{"formula": "gaseous Rh(MeCp)(cod)", "case": "name: (1,5-cyclooctadiene)(methylcyclopentadienyl)rhodium", "xc": "binary-encounter-Bethe (BEB) theory on Hartree-Fock orbitals with an ωB97M-V threshold", "remark": "not checked against measurements; Hartree-Fock's electronic state may differ from DFT's", "total electron-impact ionization cross section at 8 eV [Å²]": 0.292, "total electron-impact ionization cross section at 10 eV [Å²]": 1.12, "total electron-impact ionization cross section at 12 eV [Å²]": 2.76, "total electron-impact ionization cross section at 15 eV [Å²]": 6.34, "total electron-impact ionization cross section at 20 eV [Å²]": 14.1, "total electron-impact ionization cross section at 30 eV [Å²]": 25.9}